Computed values

At the r2SCAN level, ZrNb₂Ir (F4̄3m) shows an intensity reflection coefficient at 450 nm of 63 %, an intensity reflection coefficient at 550 nm of 63 %, an intensity reflection coefficient at 633 nm of 64 % and an intensity reflection coefficient at 650 nm of 64 %. According to r2SCAN+U, 4H-BaCrO₃ (P6₃/mmc) has a μ_0M_s of 0.36 T and a spin polarisation P(EF) of 100 %. At the r2SCAN level, V₄Mn₅Ru (P4/mmm) shows a ρλ along the worst axis of 21.0 ×10⁻¹⁶ Ω m² and a transport spin polarisation of 30 %. According to HSE06, CuMg₃O₄ (Pm3̄m) has a theoretical band gap Eg of 0.6 eV. According to r2SCAN, Ca₃Ni₄Si₄ (I4̄3m) has a DOS at the Fermi level of 0.60 per eV per atom. At the r2SCAN level, RbCoNbSe3 (P21/m) shows an electron effective mass mn* (density of states) of 1.8 m0, an effective density of states in the conduction band at 300 K of 5.9e+19 cm⁻³, an E(next same-spin CB) − E(lowest CB) of 0.12 eV, a mh of 2.7 m0, a DOS effective mass m*_DOS (holes) of 5.3 m0 and a valence band effective density of states Nv at 300 K of 3.1e+20 cm⁻³. At the r2SCAN level, ScHf₃Si₄ (Pm) (remark: metallic, and in good metals electrons carry most of the heat) shows an electronic contribution to the thermal conductivity at 300 K (Wiedemann–Franz law) of 22 W/(m·K), a bulk-to-shear modulus ratio of 1.63, a longitudinal wave velocity of 5.60 km/s, a sound velocity vT (shear mode) of 3.25 km/s, an average speed of sound of 3.61 km/s, a Debye temperature (ΘD) of 417 K and a minimum lattice thermal conductivity κ_min of 1.0 W/(m·K). According to r2SCAN, Ag₃PdF₆ (Fmmm) has a Curie-Weiss temperature θCW of -10 K. At the r2SCAN+rVV10 level, Cs₂RbTl₃Br₆ (C2/m) shows an electron band mass of 0.48 m0. According to r2SCAN+U, Co₃U₂O₈ (Pnnm) has an electron effective mass along the a axis of 3.4 m0 and an electron effective mass along c of 16 m0. At the r2SCAN+rVV10 level, C₁₀H₉ClN₄OS (P1̄) shows a splitting of the top two valence bands of 0.00 eV. At the r2SCAN+rVV10 level, SrRhBi (P2₁/c) shows an average QTAIM charge of Sr of 1.38 e, an average QTAIM charge of Rh of -0.95 e and an average QTAIM charge of Bi of -0.43 e. At the r2SCAN+rVV10 level, Sr₂Ag₂BiAs (P6̄m2) shows a shear modulus μ of 28.5 GPa, an elastic modulus of 71.5 GPa, a Poisson's ratio ν of 0.25, a ρ_calc of 6.90 g/cm3, a bulk modulus of elasticity of 44.6 GPa and a universal elastic anisotropy index of 0.38. At the r2SCAN level, Rh₅Pt₇ (P1̄) shows a μ_0M_s of 0.40 T and a spin polarisation P(EF) of 21 %. At the r2SCAN level, Au₄InGaBi₂ (P2/m) shows a Ga 4s electron count per atom (filled states) of 1.5, a mean energy of the filled gallium 4s states measured from the Fermi level of -6.15 eV, a Ga 4p electron count per atom (filled states) of 2.1, a mean energy of the filled gallium 4p states measured from the Fermi level of -3.78 eV, a Bi 6s electron count per atom (filled states) of 1.9 and a mean energy of the filled bismuth 6s states measured from the Fermi level of -10.93 eV. At the r2SCAN+rVV10 level, CsPbTaO₄ (P2₁/m) shows an electron band mass of 0.65 m0. At the r2SCAN level, Nb₂B₃ (Cmcm) shows a bulk modulus of 288 GPa. According to r2SCAN, KNiNpS₃ (Cmcm) has an a-axis hole mass mh,a of 0.76 m0. According to r2SCAN, Hf₂NbCo (P4/mmm) has a ⟨V_Bader⟩(Hf) of 15.9 Å^3, a ⟨V_Bader⟩(Nb) of 22.2 Å^3 and a ⟨V_Bader⟩(Co) of 18.1 Å^3. According to r2SCAN, Co₃Pt₇ (C2/m) has a bulk modulus of 241 GPa. At the r2SCAN level, Zr₃V₃C (Fd3̄m) shows an average QTAIM charge of Zr of 1.23 e, an average QTAIM charge of V of -0.48 e and an average QTAIM charge of C of -2.24 e. According to r2SCAN, PaSc₃Tc₃ (R3m) has a DOS at the Fermi level (SOC included) of 0.86 per eV per atom. At the r2SCAN level, GeNb(PO₄)₃ (R3c) shows a ⟨V_Bader⟩(Ge) of 5.7 Å^3, a ⟨V_Bader⟩(Nb) of 8.8 Å^3, a ⟨V_Bader⟩(P) of 2.7 Å^3 and a ⟨V_Bader⟩(O) of 15.9 Å^3. At the r2SCAN level, ScCu₆Ga₄ (P6̄m2) shows a theoretical band gap Eg of 0.0 eV.